Calculated properties

RhPd$_{2}$Ga$_{8}$ (space group #12)
functional: r2SCAN meta-GGA
resistivity times mean free path along worst axis: 20.6 ×10⁻¹⁶ Ω m²

BaFe(CO3)2 (space group P-1)
functional: r2SCAN+U
electron mass (at 3° from [1−10]): 10 m_e
electron mass (at 2° from [110]): 20 m_e
electron mass (at 3° from the normal to the ab plane): 44 m_e

Zr2Rh2Cu2InAl (space group P-4m2)
functional: r2SCAN meta-GGA
absorption of a small sphere in water (400 to 700 nm): 12 μm²/μm³
absorption of a small sphere in water (700 to 1350 nm): 6.8 μm²/μm³

Ta$_{3}$Mo$_{2}$Ir (space group #65)
functional: r2SCAN meta-GGA
nearest neighbours (Ta–Mo): 2.74 Å
nearest neighbours (Ta–Ir): 2.77 Å

CeNiAs (space group #187)
functional: r2SCAN meta-GGA
density: 7.78 g/cm³

RbCaICl$_{2}$ (space group #123)
functional: r2SCAN + spin-orbit coupling
valence spin splitting: 0.00 meV
valence spin splitting coefficient α: 0.00 eV Å
conduction spin splitting: 0.00 meV
conduction spin splitting coefficient α: 0.00 eV Å

orthorhombic gadolinium chromite
functional: r2SCAN+U
energy of formation: -3.17 eV per atom

NbVIr$_{2}$Ge$_{2}$ (space group #6)
functional: r2SCAN meta-GGA
mean Bader charge (Nb): 1.49 e
mean Bader charge (V): 1.30 e
mean Bader charge (Ir): -1.50 e
mean Bader charge (Ge): 0.11 e